| Crystal | Symmetry | Functional | Remark | Enthalpy of formation [eV/atom] |
|---|---|---|---|---|
| MnGa2S4 | P-3m1 | r2SCAN+rVV10 | not the ground state | -0.97 |